Computed values

hcp Ag, initial structure: hcp | r²SCAN | ρλ perpendicular to the c-axis: 8.257 10⁻¹⁶ Ω m² | out-of-plane (c-axis) ρλ product: 8.874 10⁻¹⁶ Ω m² | energy relative to fcc: 4.97 meV atom⁻¹